Calculated properties

At the mBJ level, MgTe3 (P-421m) (-3% biaxial strain in the (001) plane, other dimensions held) shows a computed band gap of 0.75 eV.